According to PBEsol, the A step (close-packed, with a square microfacet) on the (111) surface of copper (space group Fm3̄m) (average over 9-fold coordinated Cu atoms (neighbors within 3.03 Å) on the stepped (223) surface with 10.2 Å wide terraces and unreconstructed single-layer steps) has a displacement Δz from the ideal bulk site along the outward normal of the vicinal surface of -0.05 Å, a mean bond-length relaxation (d − d_bulk)/d_bulk of -0.7 % and a centre of gravity of the occupied d states referenced to the Fermi energy of -2.60 eV.